Calculated properties

BiO<sub>6</sub>Re<sub>2</sub> (space group C2/c, monoclinic), structure optimized with r2SCAN, axes chosen so that a > c > b
functional: r²SCAN + Boltzmann transport with a constant mean free path
remark: this method missed its lab check; so anisotropic that a polycrystal's value can lie far from the mean
Hall carrier density at 295 K from the absolute value of the average Hall coefficient: 0.830 ×10²² cm⁻³
Hall mobility per nm of mean free path at 295 K: 2.51 cm2/V·s

amorphous In-Ga-O with In:Ga = 1:2, O atom (bonded to 1 In and 2 Ga; 2.93 Å from the defect) at interstitial H (charge -1; as H on metal; nearest metals In at 1.8 Å, Ga at 1.9 Å, Ga at 3.2 Å, In at 3.3 Å and Ga at 3.7 Å)
functional: HSE06 on r²SCAN geometries
remark: such values missed their lab check; a learned potential made the glass; usually not the lowest form at this charge
¹⁷O quadrupole coupling C_Q (eQV_zz/h): 4.70 MHz

Si-terminated bare CoSi<sub>2</sub>(111) surface (outermost trilayer Si-Co-Si), C atom (bonded to O and 2 C, and to Co of the surface) of intact adsorbed acetylacetone (enol), adsorbed at an areal density of 0.91/nm²
functional: r²SCAN ΔSCF on r²SCAN+rVV10 geometries
remark: not checked against measurements
core-level C 1s binding-energy shift (relative to C bonded to O and 2 C in gaseous Hacac, 1.25, 1.43 and 1.50 Å from its heavy neighbours, after adding the adsorbate-free surface's work function): -2.27 eV
initial-state part of the C 1s shift (relative to C bonded to O and 2 C in gaseous Hacac, 1.25, 1.43 and 1.50 Å from its heavy neighbours, after adding the adsorbate-free surface's work function): 0.95 eV
final-state (screening) part of the C 1s shift (relative to C bonded to O and 2 C in gaseous Hacac, 1.25, 1.43 and 1.50 Å from its heavy neighbours, after adding the adsorbate-free surface's work function): -3.22 eV

a-Si<sub>3</sub>N<sub>4</sub> slab terminated by NH<sub>2</sub> (4.3 nm⁻²) and NH (4.3 nm⁻²), reaction N-H* + Ru(acac)3 → N-Ru(acac)2* + Hacac (Ru(acac)3 = tris(acetylacetonato)ruthenium) at a full inhibitor layer of acetic acid (bound by AcOH + NH2* → C2H3O2* + NH3; 4.3 per nm²), less one molecule per cell,, A = 1.16 nm² per cell
functional: r²SCAN+rVV10
remark: not checked against measurements; its edge-sharing tetrahedra may be unusually reactive; one patch of a glass that a learned potential made; the slab has a lower form
overall energy change of reaction from isolated reactants to isolated products: 0.86 eV

Mo<sub>2</sub>N (dimolybdenum nitride) (space group I4<sub>1</sub>/amd, tetragonal), migration of the titanium interstitial
functional: HSE06 on r²SCAN geometries
remark: not checked against measurements; the host's order may not be its lowest; the perfect host can distort, which makes this less sure; a lower, rearranged form of the interstitial may be missing; a lower path may be missing; a hybrid on so coarse a k-mesh is unreliable in a metal
migration energy along [100]: 0.49 eV

amorphous Al<sub>2</sub>O<sub>3</sub> surface with an OH density of 7.2 nm⁻², W(CO)6 adsorbed on a full inhibitor layer of (dimethylamino)trimethylsilane (bound by SiMe3(NMe2) + H* → SiC3H9* + C2H7N; 2.7 per nm²), A = 1.11 nm² per cell
functional: transition-state theory on rev-vdW-DF2//r²SCAN+rVV10
remark: not checked against measurements; one patch of a glass that a learned potential made; the slab has a lower form; with estimated vibrations
Arrhenius activation energy for molecular desorption (250 °C): 0.43 eV
common logarithm of k<sub>des</sub> in s⁻¹ for the molecularly adsorbed species leaving intact at 150 °C: 11.4
common logarithm of k<sub>des</sub> in s⁻¹ for the molecularly adsorbed species leaving intact at 250 °C: 12.4
common logarithm of k<sub>des</sub> in s⁻¹ for the molecularly adsorbed species leaving intact at 350 °C: 13.1

Sc(cyclo[CCHCHCHCH])CpCl adsorbed on Al/Sc-terminated Al3Sc(111)
functional: rev-vdW-DF2
adsorbate Sc–Cl bond length: 2.55 angstrom

wurtzite GaN doped with 8.33% B on the cation sites, (0001) thin film, in-plane biaxial strain +1%, one Ga<sub>44</sub>B<sub>4</sub>N<sub>48</sub> quasirandom supercell, homogeneous ferroelectric switching along the path through the planar h-BN-like configuration
functional: r²SCAN+rVV10
P<sub>sp</sub> (half the switching charge along c): 134.6 μC/cm2
mean distance moved by the anions relative to the cations: 1.225 angstrom
mean effective charge of an anion over its switching displacement: -3.00 e

the gas-phase dissociation GaCl2(Me-amd)⁻ (rearranged) → GaCl(Me-amd) + Cl⁻, Me-amd: N,N'-dimethylacetamidinato
functional: ωB97M-V//ωB97X-D3(BJ)
remark: not checked against measurements
energy of dissociation at 0 K: 1.33 eV

wurtzite AlN doped with 16.7% Lu on the cation sites, unstressed, one Al<sub>40</sub>Lu<sub>8</sub>N<sub>48</sub> SQS, uniform polarity inversion across the flat-layer hexagonal state
functional: LDA
remark: the same calculation in r2SCAN+rVV10 missed its lab check; real films switch at far lower fields
theoretical intrinsic coercivity from the steepest slope of the polarization-reversal path, forward: 21.3 MV/cm
theoretical intrinsic coercivity from the steepest slope of the polarization-reversal path, backward: 21.6 MV/cm

Sc on Mo's site in free-standing monolayer 2H-MoS2
functional: HSE06
remark: such values missed their lab check
transition level ε(-/2-) measured from the VBM: 2.07 eV
transition level ε(-/2-) measured down from the CBM: 0.15 eV
absolute (-1/-2) transition level (vacuum level = 0): -4.31 eV

RhAl (space group Pm-3m), free-standing 1.52 nm diameter [110] nanowire, 58 atoms per repeat, as Al29Rh29
functional: RPBE on rescaled r²SCAN geometries
remark: not checked against measurements
excess energy with respect to bulk at 0 K: 0.461 eV/atom
energy relative to bulk, normalised to the nominal surface area (T = 0 K): 2.07 J/m2

isolated system of one neutral helium atom and one neutral lutetium atom, lowest state found, E(AB) − E(A) − E(B)
functional: scalar-relativistic PBE0
remark: not checked against measurements
E<sub>int</sub> at R = 0.1 Å: 8863.4 eV
E<sub>int</sub> at R = 0.125 Å: 6075.9 eV
E<sub>int</sub> at R = 0.15 Å: 4363.5 eV
E<sub>int</sub> at R = 0.2 Å: 2432.4 eV
E<sub>int</sub> at R = 0.25 Å: 1468.9 eV
E<sub>int</sub> at R = 0.3 Å: 950.9 eV

gas-phase ion-pair formation e⁻ + BMe(OtBu) → B(OtBu)⁺ (as loosely held pieces) + CH3⁻ + e⁻
functional: B2GP-PLYP-D3(BJ)//ωB97X-D3(BJ)
remark: not checked against measurements
reaction threshold energy from thermochemistry at 0 K: 10.40 eV

InGaZnO<sub>4</sub> in a low-density amorphous state at 4.75 g/cm³, Zn atom (bonded to 4 O at 1.85 to 2.18 Å), non-defective cell, melt-quench realization 3
functional: r2SCAN
remark: such values missed their lab check; a learned potential made the glass
⁶⁷Zn quadrupolar coupling constant C_Q: -35.0 MHz
EFG tensor asymmetry: 0.34

Si–Sn bond cleavage in SiH<sub>3</sub>-SnH<sub>3</sub> (a cluster model of SiGeSn) by HF<sub>2</sub>⁻ in aqueous solution, 3 extra explicit H2O, [etchant] = 1 M, associative pathway
functional: ωB97M-V/SMD//B3LYP-D4
remark: this method missed its lab check
relative free energy of the product complex (PC) at 25 °C, with the sum of the isolated reactants set to zero: -57.9 kJ mol⁻¹

fluorinated monoclinic HfO2(-111), with 18.3 F per nm², one impact of a neutral 25 eV Ar atom, incident along the normal, aimed at a point 0.1 Å from the middle of the widest gap between the top atoms, on a line that passes 1.73 Å from F 1.0 Å above the top and 1.85 Å from F 0.3 Å above the top, slab at 0 K, depths below the host's highest atom, negative above it
functional: r²SCAN molecular dynamics
remark: one trajectory, not a mean
projectile depth at 39 fs: -1.18 angstrom
projectile depth at 48.8 fs: -1.67 angstrom
projectile depth at 59.2 fs: -2.26 angstrom
projectile depth at 69.4 fs: -2.87 angstrom
projectile depth at 79.7 fs: -3.49 angstrom
projectile depth at 90 fs: -4.10 angstrom

the aqueous equilibrium [BF(OH)3]⁻ + HF ⇌ [BF2(OH)2]⁻ + H2O
functional: LC-ωPBE-D3(BJ)/SMD//B3LYP-D4 with no outer waters
remark: not checked against measurements, and ωB97M-V/SMD's mean absolute error on binding constants is 8.1 log units
log K<sub>eq</sub> at 25 °C: 9.1

gas-phase reaction CH3C(CH2)NH2 → CH3C(CH2)NH + H
functional: ωB97M(2)//PBE0-D3(BJ)
reaction enthalpy at 298 K: 375.7 kJ mol⁻¹

Si(110) slab with H atoms on the remaining surface sites, band of the bend of SiH bonded to Ge (mixed with the bend of H bonded to two Si; one mode per cell) at the reacting site after the step SiH2Cl* → SiH* + HCl(g) (at two bonded surface atoms (Ge-SiH2Cl and Ge-H)), in-plane cell area of 1.3 nm²
functional: PBEsol
remark: not checked against measurements; the product may have lower forms; rough, from few k-points
integrated IR absorption intensity per cell, summed over both in-plane polarisations: 16 km/mol

monoclinic ZrO<sub>2</sub>, space group P21/c, doped with calcium (6.25% of cation sites) and containing 3.12% compensating oxygen vacancies, 0 GPa, Zr<sub>30</sub>Ca<sub>2</sub>O<sub>62</sub> quasirandom supercell, single configuration
functional: r²SCAN+rVV10
remark: not checked against measurements
K<sub>VRH</sub>: 197 GPa
shear modulus (Voigt–Reuss–Hill average): 85 GPa

GaAs:Sn (F-43m, [Sn] = 1.4×10²¹ cm⁻³, 6.25% of the Ga sublattice), periodically repeated neutral dopants, lattice constants fixed at the undoped r2SCAN values, no SOC
functional: HSE06 on r²SCAN geometries
remark: this method missed its lab check
theoretical electron-induced band gap change in the pristine host (jellium model, equal carrier density): -0.014 eV

the aqueous cleavage of the Si-N bond of Si(NH2)3-NH2 (a cluster model of silicon nitride) by water, 3 further explicit waters, in pure water, associative path
functional: ωB97M-V/SMD//B3LYP-D4
remark: this method missed its lab check; ωB97M-V's Si-N barriers are far below those from measured etch rates
ΔG‡ at 25 °C (maximum rise in G from the reactants or any prior minimum): 74.8 kJ mol⁻¹
log₁₀(k<sub>TST</sub>/s⁻¹) per bond (pure H₂O, 25 °C): -0.3

amorphous MoO3 with 4.1 OH per nm² (a model of molybdenum's native oxide), reaction O-H* + Ru(tmm)(CO)3 → O-Ru(CO)3(tmm·H)* (Ru(tmm)(CO)3 = tricarbonyl(trimethylenemethane)ruthenium) at a full inhibitor layer of (dimethylamino)trimethylsilane (bound by SiMe3(NMe2) + H* → SiC3H9* + C2H7N; 2.7 per nm²), less one molecule per cell,, 1.46 nm² cell, gas at 10 Pa
functional: transition-state theory on optB88-vdW//r²SCAN+rVV10
remark: not checked against measurements; a structure isn't fully relaxed; from a constrained structure, not a true saddle; one patch of a glass that a learned potential made; the product can fall back, so it assumes a further step that takes 1 s; with estimated vibrations
log10 of the net rate per site in s⁻¹ at 150 °C, ignoring competing reactions: -0.2
log10 of the net rate per site in s⁻¹ at 250 °C, ignoring competing reactions: -2.7
log10 of the net rate per site in s⁻¹ at 350 °C, ignoring competing reactions: -4.4

hydroxylated (010) surface of β-Ga<sub>2</sub>O<sub>3</sub> with terminal and bridging OH densities of 5.8 and 5.8 nm⁻² respectively, band of the Ga-O stretch of OH bonded to Ga (the 3rd highest in wavenumber of 3 such; 2 modes per cell), in-plane cell area of 1.4 nm²
functional: rev-vdW-DF2
remark: such values missed their lab check in r2SCAN+rVV10
intensity-weighted mean harmonic frequency: 471 cm-1

polar orthorhombic (space group No. 29) HfO<sub>2</sub> with Si on 3.12% of cation sites and uncompensated V_O on 3.12% of the O sublattice, 0 GPa, Hf<sub>31</sub>SiO<sub>62</sub> quasirandom supercell, single configuration
functional: r2SCAN
remark: not checked against measurements
K<sub>VRH</sub>: 208 GPa
shear modulus (Voigt–Reuss–Hill average): 108 GPa

gaseous ReI2⁻, quintet, anion of: rhenium diiodide
functional: ωB97X-D3(BJ)
harmonic vibrational frequency of mode 1 of 4 (ascending order): 48 cm-1
harmonic vibrational frequency of mode 2 of 4 (ascending order): 48 cm-1
harmonic vibrational frequency of mode 3 of 4 (ascending order): 159 cm-1
harmonic vibrational frequency of mode 4 of 4 (ascending order): 218 cm-1

AlN(0001) with 3 NH<sub>2</sub> + 1 NH<sub>3</sub> per four top-layer Al atoms, one on each, etch step *Al + *NH2 + HF(g) → *Al-F + NH3(g) (HF turning NH2 into NH3), simulation cell of 1.00 nm²
functional: r²SCAN+rVV10
remark: the polar slab has an unscreened field
change in outward dipole moment per cell after the reaction step and removal of any gaseous product, relative to the surface before the step: -0.10 e Å

the gas-phase dissociative electron attachment e⁻ + Ru(dmbd)(CO)2 → Ru(dmbd)(CO)⁻ + CO, dmbd: 2,3-dimethylbutadiene
functional: r²SCAN-D4//ωB97X-D3(BJ)
remark: not checked against measurements
reaction threshold energy from thermochemistry at 0 K: 1.32 eV

HBr* on rutile TiO<sub>2</sub>(110) chlorinated with 2.6 on-top and 2.6 bridging Cl per nm², not dissociated, surface concentration 0.87E14 cm-2
functional: r²SCAN+rVV10
remark: not checked against measurements; depends on the slab's thickness; at best metastable, as a reacted form is lower in r2SCAN+rVV10
E<sub>slab</sub>+ads − E<sub>slab</sub> − E<sub>ads</sub>,free: -0.57 eV

*CH<sub>2</sub>NH → *CH<sub>2</sub> + *NH on the Al-terminated (100) facet of RuAl
functional: RPBE//rev-vdW-DF2
remark: not checked against measurements
reaction energy for separately adsorbed reactants and products: 0.23 eV

an O vacancy with 2 Al in place of 2 Hf beside it near the interface of monoclinic HfO2(001) on amorphous SiO2, 0.7 Å into the monoclinic HfO2 from interface 1
functional: HISS
remark: one site in one model; a metastable level in HSE06; the same calculation in HSE06 missed its lab check
CTL (+2/+1) relative to the m-HfO<sub>2</sub> VBM: 1.93 eV
CTL (+1/0) relative to the m-HfO<sub>2</sub> VBM: 1.71 eV
CTL (-1/-2) relative to the m-HfO<sub>2</sub> VBM: 5.57 eV